Calculated properties

CdSc4Ir2 (R-3m) was studied in PBEsol, where its B_0 equals 117 GPa.
MoVTi2C4 (C2/m, no. 12) was studied in PBEsol (remark: without LO-TO splitting), where its top zone-centre optical mode equals 743 1/cm.
Within PBEsol, NiPtGeSi (Pm, no. 6) is found to have a density of states within about 0.2 eV of the Fermi energy of 0.264 states/eV per atom.
SnScIO6 (P312, no. 149) was studied in mBJ (remark: doubtful), where its directional harmonic mean hole mass ⟨1/m_h*⟩⁻¹ equals 1.203 m₀.